gas-phase reaction GeH4 + CH3CH2OH → GeH3OCH2CH3 + H2 by ωB97X-D3(BJ) => Ge–H bond distance (reacting bond, first reactant) 1.53 Å, MBO(Ge–H) for the reacting bond in the first reactant 0.96, Hirshfeld stockholder charge of the first reactant's germanium atom 0.24 e, second reactant's reacting H–O bond length 0.96 Å, Mayer bond order of the reacting H-O bond in the second reactant 0.98
transition state in the aqueous cleavage of the Ge-H bond of Ge(SiH3)3-H (a cluster model of SiGe) by HF2⁻ with NH4⁺, 3 further explicit waters, etchant at 1 mol/L, its parts already together, direct path with no adduct; at this point: 2 Ge-F bonds form, Ge-H breaks and H transfer by B3LYP-D4/C-PCM => Ge(central)–H(leaving) bond length 1.966 Å, magnitude of the imaginary vibrational frequency 525 cm-1
transition state for the gas-phase ligand-exchange reaction GeH4 + BCl3 → GeH3Cl + BHCl2, singlet path by ωB97X-D3(BJ) => distance between the Ge and H atoms of the bond being broken 1.83 Å, Mayer bond order of the scissile germanium–hydrogen bond 0.35, distance between the B and Cl atoms of the bond being broken 1.92 Å, Mayer bond order of the scissile boron–chlorine bond 0.88, length of the forming Ge–Cl bond 2.53 Å, forming-bond Ge-Cl Mayer BO 0.41
gas-phase ligand-exchange reaction GeH3CH2CH3 + Zn(C2H5)2 → GeH2(CH2CH3)2 + ZnH(C2H5) by ωB97X-D3(BJ) => Ge–H bond distance (reacting bond, first reactant) 1.54 Å, MBO(Ge–H) for the reacting bond in the first reactant 0.96, Hirshfeld stockholder charge of the first reactant's germanium atom 0.27 e, second reactant's reacting Zn–C bond length 1.96 Å, Mayer bond order of the reacting Zn-C bond in the second reactant 0.97, q(Zn) (Hirshfeld, second reactant) 0.48 e
transition state for the gas-phase protolysis reaction GeH4 + H2O2 → GeH3OOH + H2, singlet path by ωB97X-D3(BJ) => distance between the Ge and H atoms of the bond being broken 1.90 Å, Mayer bond order of the scissile germanium–hydrogen bond 0.48, distance between the H and O atoms of the bond being broken 1.18 Å, Mayer bond order of the scissile hydrogen–oxygen bond 0.47, length of the forming Ge–O bond 2.06 Å, forming-bond Ge-O Mayer BO 0.51
first transition state in the aqueous cleavage of the Ge-H bond of Ge(SiH3)3-H (a cluster model of SiGe) by NH2O⁻, 3 further explicit waters, etchant at 1 mol/L, associative path; at this point: Ge-O forms by B3LYP-D4/C-PCM => Ge(central)–H(leaving) bond length 1.545 Å, magnitude of the imaginary vibrational frequency 52 cm-1, length of the forming Ge–O bond 2.586 Å, ∠(incoming group···central atom–leaving group) 74 °
transition state in the aqueous cleavage of the Ge-H bond of Ge(GeH3)3-H (a cluster model of germanium) by acid hydrolysis with H3O⁺, 3 further explicit waters, etchant at 1 mol/L, direct path with no adduct; at this point: Ge-O forms, Ge-H breaks and 2 H transfers by B3LYP-D4/C-PCM => Ge(central)–H(leaving) bond length 1.807 Å, magnitude of the imaginary vibrational frequency 701 cm-1, length of the forming Ge–O bond 2.497 Å, ∠(incoming group···central atom–leaving group) 176 °
transition state in the aqueous cleavage of the Ge-H bond of Ge(GeH3)3-H (a cluster model of germanium) by water (helped by H3PO4), 3 further explicit waters, etchant at 1 mol/L, direct path with no adduct; at this point: Ge-O forms, Ge-H breaks and 3 H transfers by B3LYP-D4/C-PCM => Ge(central)–H(leaving) bond length 1.805 Å, magnitude of the imaginary vibrational frequency 712 cm-1, length of the forming Ge–O bond 2.404 Å, ∠(incoming group···central atom–leaving group) 176 °